DFT results

According to PBEsol+DMFT, inverse Heusler CoFe2Ge has a largest persistent d-electron local moment in the paramagnet of 2.488 Bohr magnetons and a maximum equal-time d-shell moment of 2.706 Bohr magnetons.